DFT results

Compound	Case	Theory	Remark	Result
Si(100)-(2×1)-H phase with all dimers doubly occupied as H–Si–Si–H	band of the skeletal bend at Mo bonded to three N and Si (mixed with the skeletal bend at C bonded to three C and N; the higher in wavenumber of 2 such; 2 modes per cell) at the reacting site after the step Si-H* + Mo(NtBu)2(NMe2)2 → Si-Mo(NtBu)2(NMe2)* + HNMe2, in-plane cell area of 1.2 nm²	r2SCAN+rVV10	the product may have lower forms	lower end of the band's harmonic frequency range 516 cm⁻¹; highest harmonic frequency in the band 531 cm⁻¹
2H-phase WS₂ (P63/mmc) with 2.08% Se-for-S substitution (dopant concentration 7.7×10²⁰ cm⁻³)	layered bulk crystal, periodic neutral dopants, pristine r2SCAN+rVV10 cell, no SOC	LAK on r2SCAN+rVV10 geometries	not checked against measurements	energy of the conduction valley at 0.25 along K→H above the CBM, undoped host 0.163 eV; doping-induced change in the energy of the conduction valley at 0.25 of the way along K→H relative to the CBM 0.021 eV